Calculated properties

According to rev-vdW-DF2//r2SCAN+rVV10, the etch step *Ga + *NH2 + HF(g) + NH3(g) → *Ga-F + NH3(g) + NH3(g) (HF turning NH2 into NH3, with NH3 as the proton's relay) on GaN(10-10) facet whose top Ga atoms each carry one NH<sub>2</sub> and whose top N atoms each carry one H (computational cell spanning 0.99 nm² in the surface plane) (remark: not checked against measurements; a barrierless path may exist; a higher saddle may lie on the way; the saddle covers only a later part of the step; the saddle covers only part of the step) has an energy barrier for the reverse reaction, starting from an intermediate of 0.13 eV.
At the r2SCAN on HSE06 geometries level, Ni<sub>Ti</sub> in anatase TiO<sub>2</sub> (I4<sub>1</sub>/amd) (charge -1, spin 1/2, about D2d symmetry, nucleus: Ti with 6 O at 1.85 to 1.99 Å, 3.75 Å from the atom with the most spin, mean of 4 alike) (remark: hardly checked against measurements for such a metal; in a test radical the isotropic part was over 25% off the all-electron value) shows an isotropic HFCC of titanium-47 of -1.17 MHz and a ⁴⁷Ti anisotropic hyperfine coupling b (A∥ = a + 2b) of -0.35 MHz.
At the PBE0-D3(BJ)/SMD//B3LYP-D4 with 12 explicit outer waters level, the aqueous equilibrium [Ce(C5H7O2)(H2O)6]³⁺ + H2O ⇌ [Ce(C5H7O2)(OH)(H2O)6]²⁺ + H⁺ (ligand, in any protonation state: acetylacetonate) (remark: the same calculation in ωB97M-V/SMD missed its lab check; the method's mean absolute error on like measurements is 2.2 log units) shows an acid dissociation exponent at 25 °C of 4.5.
According to transition-state theory with Eckart tunneling on PW6B95-D3(BJ)//ωB97X-D3(BJ), the gas-phase reaction Ta(OH)Cl<sub>4</sub> + H<sub>2</sub>O → Ta(OH)<sub>2</sub>Cl<sub>3</sub> + HCl (remark: the same calculation in ωB97M-V missed its lab check on rates) has a common logarithm of the high-pressure limiting rate coefficient in cm³ molecule⁻¹ s⁻¹ at 100 °C of -14.9, a common logarithm of the high-pressure limiting rate coefficient in cm³ molecule⁻¹ s⁻¹ at 200 °C of -14.6, a common logarithm of the high-pressure limiting rate coefficient in cm³ molecule⁻¹ s⁻¹ at 300 °C of -14.3 and a common logarithm of the high-pressure limiting rate coefficient in cm³ molecule⁻¹ s⁻¹ at 400 °C of -14.1.
According to DFT-r2SCAN, an O atom (of a hydroxyl; neighbours In at 2.21 Å (which has 5 O), In at 2.30 Å (5 O), In at 2.37 Å (6 O); H at 0.988 Å; 0.99 Å from the defect) at interstitial H (charge -1; as a hydroxyl; nearest metals In at 2.3 Å, In at 2.6 Å, In at 2.7 Å, In at 2.9 Å and In at 3.0 Å) in amorphous In2O3 (remark: such values missed their lab check; a learned potential made the glass; metals trap two of the electrons, and in HSE06 such forms are almost never as stable as charge +1; includes a lasting rearrangement of the glass) has a ¹⁷O C_Q of -6.07 MHz and an asymmetry parameter of the nuclear quadrupole interaction of 0.40.
At the DFT-r2SCAN level, a periodically ordered alloy containing 1 Rh_Mo per 16 Mo lattice sites in Mo (Im-3m) (Mo<sub>15</sub>Rh cell in Pm-3m, no net charge, uniaxial-stress tension in [100], other stress components zero) shows a stored elastic energy at 1% elongation of 1.7 meV/atom, a stored elastic energy at 2.5% elongation of 10.3 meV/atom, a stored elastic energy at 5% elongation of 39.0 meV/atom, a stored elastic energy at 7.5% elongation of 81.7 meV/atom, a stored elastic energy at 10% elongation of 133.8 meV/atom and a stored elastic energy at 11.2% elongation of 162.0 meV/atom.
At the harmonic transition-state theory on rev-vdW-DF2 level, the reaction CH3OH* → CH3* + OH* on Ru(10-15) precovered with 1.8 acac per nm² (1.69 nm² cell, acac: acetylacetonate) (remark: this method missed its lab check on clean surfaces' barriers; the barrier may be too high, as the path starts above the reactants' lowest state) shows a log10(k<sub>f</sub>/s⁻¹) at 200 °C of -6.9, a log10(k<sub>f</sub>/s⁻¹) at 300 °C of -3.4, a log10(k<sub>f</sub>/s⁻¹) at 400 °C of -1.0, a 300 °C reverse rate constant per site at unit coverages, log10(k/s⁻¹) of -13.6 and a log10(reaction probability per collision from the gas) at 300 °C, site blocking by the layer ignored of -7.6.
According to LAK on r2SCAN geometries, an O atom (bonded to 1 In, 1 Ga and 1 Zn; 2.59 Å from the defect) at an O vacancy (charge 0; the missing O was bonded to 2 In and 2 Ga; nearest metals Ga at 1.6 Å, In at 2.0 Å, In at 2.2 Å, Ga at 2.2 Å and Zn at 3.5 Å) in amorphous In-Ga-Zn oxide (In:Ga:Zn = 2:3:1) (remark: such values missed their lab check; a learned potential made the glass) has a ¹⁷O C_Q of 2.36 MHz.